Calculated properties

Formula & Space group & Theory & Remark & Magnetic moment [μB per atom] \\
\hline
tetragonal Rh2TiGe & No. 139 & DFT (r2SCAN) & - & 0.00 \\
tetragonal La2Bi4O8Te & No. 123 & r²SCAN+rVV10 & - & 0.00 \\
HgF2·H2O & Pnma & r²SCAN+rVV10 & - & 0.00 \\
hexagonal PdXe35 & No. 187 & rev-vdW-DF2 & - & 0.00 \\
orthorhombic Ba8Sn3Sb4O24 & No. 65 & DFT (r2SCAN) & - & 0.00 \\
monoclinic Pd3AuNb2Te12 & No. 12 & r²SCAN+rVV10 & - & 0.00 \\
triclinic CuIn4SbF20 & No. 2 & HSE06+D3 & the magnetic order is undecided & 0.00 \\
Li4BiTa2SbO12 & Pc & r²SCAN+rVV10 & - & 0.00 \\
Cu12Hg5CdIn11BS30 & P1 & r²SCANh & - & 0.00 \\
trigonal ThCu2P2 & No. 164 & DFT (r2SCAN) & - & 0.00 \\
MgHgS2 & I-42d & DFT (r2SCAN) & - & 0.00 \\
Mn6Ti8O25 & Pm-3m & r²SCAN+rVV10 & - & 0.00 \\